First-principles data

crystal, symmetry, system, method, remark, result
2H-CrS2, -, "neutral chromium-site vacancy (V_Cr), periodic cell with 24 atoms", TPSS, -, calculated E_gap (HOMO-LUMO) 0.119 eV
rhombohedral Pb5Sn3SeTe7, R3m, "antimony on the tellurium site (Sb_Te) (site 5 of 7), 14.3% Sb doping", HSE06, -, calculated E_gap (HOMO-LUMO) 0.000 eV
In4N3As, P3m1, "neutral N vacancy (site 2 of 3), 32-atom cell", r²SCAN+D3(BJ)-ATM, -, calculated E_gap (HOMO-LUMO) 0.000 eV
tetragonal Mg5ZnO6, P4/mmm, "gold on the zinc site (Au_Zn), 1 in every 4 substituted", WC, -, calculated E_gap (HOMO-LUMO) 0.000 eV
trigonal InAl5P3Sb3, P3m1, "zinc on the indium site (Zn_In), 1 in every 4 substituted", PBEsol, "doubtful: the moment doesn't fit the electron count, so bands are partly filled on this k-mesh", calculated E_gap (HOMO-LUMO) 0.000 eV
cubic Fr4ClBr3, Pm-3m, "selenium on the bromine site (Se_Br), 1 in every 12 substituted", DD-r²SCANH, -, calculated E_gap (HOMO-LUMO) 3.829 eV; total spin moment per cell 1 Bohr magnetons; largest atomic spin magnetic moment 0.518 Bohr magnetons
monoclinic K2Ag2ZrS4, C2, "neutral zirconium on the silver site (Zr_Ag) (site 1 of 2), periodic cell with 36 atoms", revPBE0, -, calculated E_gap (HOMO-LUMO) 1.778 eV; total spin moment per cell 1 Bohr magnetons; largest atomic spin magnetic moment 0.183 Bohr magnetons
In3Al3N4P2, P1, -, optB88-vdW, -, calculated E_gap (HOMO-LUMO) 0.000 eV
orthorhombic MgB4, Pnma, "phosphorus on the magnesium site (P_Mg), 1 in every 8 substituted", HSE06, -, calculated E_gap (HOMO-LUMO) 0.000 eV
Hf3Ni4As4, Fmm2, "neutral Hf vacancy (site 1 of 2), 33-atom cell", HSE06, -, calculated E_gap (HOMO-LUMO) 0.171 eV; total spin moment per cell 4 Bohr magnetons; largest atomic spin magnetic moment 0.924 Bohr magnetons
chalcopyrite CuGaTe2, -, "germanium on the tellurium site (Ge_Te), 1 in every 16 substituted", PBEsol, -, calculated E_gap (HOMO-LUMO) 0.000 eV
monoclinic Ga3AlSb4, Pm, "neutral antimony-site vacancy (V_Sb) (site 2 of 4), periodic cell with 32 atoms", HSE06, -, calculated E_gap (HOMO-LUMO) 0.000 eV
IrMnO4, I41md, "neutral O interstitial, 24-atom cell", r²SCAN+rVV10, -, calculated E_gap (HOMO-LUMO) 0.074 eV
tetragonal Ge, P42/mnm, "neutral monovacancy (V_Ge) (site 2 of 2), periodic cell with 48 atoms", GFN1-xTB (tight binding), -, calculated E_gap (HOMO-LUMO) 0.000 eV
pilsenite (Bi4Te3), -, "cadmium on the bismuth site (Cd_Bi) (3-fold site), 1 in every 16 substituted", PBEsol, -, calculated E_gap (HOMO-LUMO) 0.000 eV
trigonal In2AlPSb2, P3m1, "neutral indium-site vacancy (V_In) (site 2 of 4), periodic cell with 48 atoms", vdW-DF3-opt1, -, calculated E_gap (HOMO-LUMO) 0.000 eV
orthorhombic In4Ga4As3Sb5, Pmm2, "neutral native arsenic interstitial (As_i), periodic cell with 32 atoms", HSE06, -, calculated E_gap (HOMO-LUMO) 0.000 eV
Sr3Al2Ge4, C2/m, "Tl substituting for Al, 1 in 6", r²SCAN, -, calculated E_gap (HOMO-LUMO) 0.000 eV
trigonal In2PAs, P3m1, "neutral arsenic-site vacancy (V_As) (site 1 of 4), periodic cell with 48 atoms", HSE06, -, calculated E_gap (HOMO-LUMO) 0.000 eV; largest atomic spin magnetic moment 0.074 Bohr magnetons
triclinic Ag4Hg3Sn2Se9, P1, "indium on the mercury site (In_Hg) (site 1 of 3), 1 in every 6 substituted", SOGGA, -, calculated E_gap (HOMO-LUMO) 0.000 eV
monoclinic In3Al3As4Sb2, Cm, "lead on the indium site (Pb_In) (next to 2 As and 2 Sb), 1 in every 9 substituted", vdW-DF3-opt1, -, calculated E_gap (HOMO-LUMO) 0.000 eV
cubic BeO, Pm-3n, "nitrogen on the oxygen site (N_O), 1 in every 24 substituted", GW (G0W0@r²SCAN), -, calculated E_gap (HOMO-LUMO) 3.887 eV
D019 Ti3Al, -, "copper on the aluminum site (Cu_Al), 1 in every 12 substituted", PBEsol, -, calculated E_gap (HOMO-LUMO) 0.000 eV
monoclinic In6N5As, Cm, "neutral arsenic on the nitrogen site (As_N) (site 2 of 3), periodic cell with 36 atoms", HSE06, -, calculated E_gap (HOMO-LUMO) 0.028 eV